First-principles data

Compound, Symmetry, System, Theory, Remark, Result
β-dimagnesium silicide, -, +0.8% [111] uniaxial strain, PBE, -, energy relative to the unstrained structure 0.443 meV/atom; tension-positive uniaxial stress 0.815 GPa
C₂HfSi, "R3m, #160", "under biaxial strain of +2.4% in the (0001) plane, other dimensions fixed", PBEsol, -, computed band gap Eg 1.23 eV
CNNbZr, "I4₁md, #109", -, PBE, -, density of electronic states g(E) within roughly 0.2 eV on either side of the Fermi level 0.330 states/eV per atom
B2 MgY, -, -, r2SCAN, -, "density of electronic states g(E) within roughly 0.2 eV on either side of the Fermi level 1.120 states/eV per atom; average band velocity magnitude at EF 3.434 10⁵ m/s; direction-averaged Drude plasma frequency 4.188 eV; product of resistivity and electron mean free path, averaged over directions 11.61 10⁻¹⁶ Ω m²"
IrLaSi₃, "I4mm, #107", -, PBEsol, -, bulk modulus 134 GPa
CaPd2Ge2, I4/mmm, -, PBEsol, without LO-TO splitting, highest Γ-point phonon frequency 235 cm⁻¹
CuPt, "Pmmn, #59", -, WC, -, computed band gap Eg 0.00 eV
BeS₂Zn, "P3m1, #156", +2% [0001] uniaxial strain, PET-OMAD-S (machine-learned potential), -, "average lattice thermal conductivity at room temperature 30.56 W/(m·K); lattice thermal conductivity perpendicular to the c axis at room temperature 33.22 W/(m·K); lattice thermal conductivity parallel to c (300 K) 25.25 W/(m·K); isotopically pure lattice thermal conductivity κ_pure at room temperature, averaged over x, y and z 33.00 W/(m·K)"